Calculated properties

DFT-r2SCAN gives X2-Lu2SiO5 an average second-order on-site IFC of Lu atoms of 251 N/m, an average second-order on-site IFC of Si atoms of 751 N/m and an average second-order on-site IFC of O atoms of 274 N/m.